Computed values

## Ti4Co8Sn3Si [I4/mmm]
r2SCAN results
magnetic moment: 0.50 μB per atom

## Ti3B [I4/mmm]
r2SCAN results
largest atomic moment: 0.61 μB
magnetisation: 0.08 T
size of the spin polarisation at Fermi level: 6 %
lead of parallel spins over the best other order: -18 meV per magnetic atom

## Na2HgZrO4 [P2/c]
HSE06 results
theoretical band gap: 2.88 eV

## Ag2SnTe3 [P-3m1]
r²SCAN+rVV10 results
shear modulus: 6 GPa
Young's modulus: 16 GPa

## TiGeRuO6 [P42nm]
r2SCAN results
formation energy: -2.08 eV per atom

## Li3Y3SnF16 [P-4]
r2SCAN results
bulk modulus: 79 GPa

## Rh3O4F [Cm], (100)-oriented surface
r2SCAN results
remark: may be polar
surface energy: 0.54 J/m²

## CrTc2O2F7 [C2/c], (100)-oriented surface
r²SCAN+U results
surface energy: 1.10 J/m²

## Ag2ZnIn [Cmcm]
r²SCAN+rVV10 results
theoretical band gap: 0.00 eV

## MnGeSi2N5 [P21/m]
r2SCAN results
density: 4.25 g/cm³
energy above competing phases: 54 meV/atom
cohesive energy: 5.28 eV/atom

## Ge2Mo2N5 [P63/mmc]
the learned potential PET-MAD, at its own relaxed structure and not DFT's results
volume in a learned potential, at its own relaxed structure: 11.22 Å³ per atom
formation energy in a learned potential, at its own relaxed structures: -0.347 eV per atom
energy above rivals in a learned potential, at its own relaxed structures: 8 meV per atom

## Ir2SiO7 [P21]
r²SCAN+rVV10 results
formation energy: -1.39 eV per atom

## SiB2O5 [R32]
r²SCAN+rVV10 results
volume: 14.4 Å³ per atom

## V2Cr3Si [Cmmm]
r2SCAN results
volume: 12.7 Å³ per atom

## Pd5As3 [Pbam]
r²SCAN+rVV10 results
magnetic moment: 0.00 μB per atom

## W3Re5C8 [P-6m2]
r2SCAN results
formation energy: 0.04 eV per atom